LiBaP [P-6m2], (11-20) surface, 8.7 Å film / WC / γ$_{surf}$ 0.83 J m-2
Sr$_{2}$SnS$_{3}$ [C2/c], (110)-oriented surface, 10.8 Å film / PBEsol+D3(BJ) (remark: doubtful: it includes the strain energy of another functional's geometry) / γ$_{surf}$ 0.90 J m-2
GaAl$_{2}$BP$_{4}$ [P3m1], (11-20)-oriented surface, 9.2 Å film / HSE06 / γ$_{surf}$ 0.56 J m-2
La$_{3}$CoAl$_{3}$Sn$_{2}$ [P-62m], (10-10)-oriented surface, 19.2 Å film / r²SCAN / γ$_{surf}$ 0.86 J m-2
Hf4TaN4 [I4/m], (001) surface, 4.5 Å film / SCAN+rVV10 (remark: doubtful: it includes the strain energy of another functional's geometry) / γ$_{surf}$ 2.09 J m-2
IrBiP [P2$_{1}$/c], (001)-oriented surface, 5.9 Å film / PBEsol / γ$_{surf}$ 1.18 J m-2
aluminium [R-3m], (10-10)-oriented surface, 10.7 Å film / HISS (remark: doubtful: it includes the strain energy of another functional's geometry) / γ$_{surf}$ 1.04 J m-2 [experiment: Al (fcc, Fm-3m): mean surface energy 1.1 J/m²]
strontium iron niobate [P2$_{1}$/c], (010)-oriented surface, 8.3 Å film / PBEsol (remark: not the ground state; doubtful) / γ$_{surf}$ 1.04 J m-2
LaTi2Ga4 [I4/mmm], (100) surface, 10.3 Å film / PET-MAD-S 1.6 (machine-learned potential) / γ$_{surf}$ 1.39 J m-2
Sc6SiSe5 [C2/m], (010) surface, 5.7 Å film / HSE06 (remark: doubtful: it includes the strain energy of another functional's geometry) / γ$_{surf}$ 0.84 J m-2
KAuS3 [C2/c], (001) surface, 6.9 Å film / r2SCAN+D3(BJ)-ATM / γ$_{surf}$ 0.19 J m-2
RbSnCl$_{2}$I [P2$_{1}$/m], (110)-oriented surface, 9.2 Å film / r²SCAN / γ$_{surf}$ 0.09 J m-2